GaF3(01-12) slab with one more GaF3 unit, reaction Ga* + 3 F* + 3 HI(g) → GaI3(g) + 3 HF(g) at the added Ga atom (originally bonded to 6 F), simulation cell with a 2.01 nm² cross-section parallel to the surface
functional: r²SCAN+rVV10
remark: this method missed its lab check on which materials etch
overall reaction energy, normalized per atom removed: 1.27 eV